lithium metatantalate (LiTaO3) (R3c, #161), LiNbO3 structure, (10-10) biaxial tension, equal in-plane strains, zero out-of-plane normal stress by r2SCAN meta-GGA (remark: past the first instability in r2SCAN) → bond distance r_Li–O (bond with the largest elongation, ε_biaxial = 6%) 2.445 Å, bond distance r_Li–O (bond with the largest elongation, ε_biaxial = 8%) 2.723 Å, bond distance r_Li–O (bond with the largest elongation, ε_biaxial = 9%) 2.832 Å, bond distance r_Li–O (bond with the largest elongation, ε_biaxial = 10%) 2.954 Å